DFT results

Within r2SCAN meta-GGA, MgZrTeO6 [P-31c] is found to have an average electron effective mass of 0.77 mₑ.

Within r2SCAN meta-GGA, monoclinic ZrScY$_{2}$P$_{4}$ [P2/m] is found to have a plasma energy ħω_p of 4.14 eV, a square root of the mean-square Fermi velocity of 8.01 ×10⁵ m/s, a ρ$_{0λ}$ product of 23.2 ×10⁻¹⁶ Ω m², a ħω_p,min of 4.08 eV, a maximum plasma energy ħω_p of 4.20 eV and a figure of merit ρλ along the optimal transport axis of 22.7 ×10⁻¹⁶ Ω m².

Within r2SCAN meta-GGA, rhombohedral Ga$_{7}$Ba$_{12}$O [R$\bar{3}$] is found to have an electron population outside the atomic regions per formula unit of 0.77.

Within r2SCAN+rVV10, orthorhombic CaAgNaBr$_{4}$ [Imma] is found to have a m$_{e}$* (DOS) of 0.33 mₑ, an effective density of states in the conduction band at 300 K of 4.9e+18 cm^-3, an energy offset of the second conduction band from the first of 0.99 eV, a m$_{h}$ of 2.1 mₑ, a density-of-states mass m$_{d}$* for holes of 2.6 mₑ and a valence band effective density of states N$_{v}$ at 300 K of 1.1e+20 cm^-3.

tetragonal Rh$_{4}$La$_{2}$GeP$_{3}$ [P$\bar{4}$m2] was studied in r2SCAN meta-GGA, where its total magnetic moment per atom equals 0.07 μ_B/atom.

SrNbP [P4/nmm] was studied in r2SCAN+rVV10, where its C11 equals 112 GPa, its C12 equals 79.3 GPa, its C13 equals 13.3 GPa, its C33 equals 51.1 GPa, its C44 equals 10.7 GPa and its C66 equals 66.8 GPa.

Within r2SCAN meta-GGA, tetragonal ZnIr$_{2}$Mg$_{2}$ [P4/mbm] is found to have a density ρ of 10 g/cm³.

Within r2SCAN meta-GGA, monoclinic Mo$_{3}$W$_{4}$Nb$_{4}$ [C2/m] is found to have a C46 of -26.2 GPa.